Calculated properties

Crystal  Space group  Case  Functional  Result
MgZnSe$_2$  P3m1  -  SevenNet-l3i5 (machine-learned potential)  lowest zone-center optical phonon frequency (negative if imaginary) 20.88 cm⁻¹
InSbSTe$_2$  -  freestanding sheet  MACE-MPA-0 (machine-learned potential)  lowest zone-center optical phonon frequency (negative if imaginary) 22.59 cm⁻¹
Ge$_2$CO$_2$  I$\bar{4}$m2  -0.5% (001) biaxial strain  PBE+D3(BJ)  lowest zone-center optical phonon frequency (negative if imaginary) 160.7 cm⁻¹; average high-frequency dielectric constant 4.957
Cd$_5$S$_2$Se$_2$Te  I$\bar{4}$m2  uniaxial strain ε = -4.5% along [001]  PET-OMat-S (machine-learned potential)  lowest zone-center optical phonon frequency (negative if imaginary) 32.56 cm⁻¹